* rhombohedral KNbO3 in R3m, -2% biaxial strain in the (11-20) plane: r2SCAN+D3(BJ) (remark: doubtful) static dielectric constant κ 127 [experiment: unstrained KNbO3 (perovskite, Amm2): static permittivity = 700 (298 K)]
* ordered Ta0.25Nb0.75Mo in Pmmm, #47, uniaxial [010] strain of +1.6%: PBEsol lowest q = 0 optical phonon frequency ν_opt (minus sign if imaginary) 97.69 cm^-1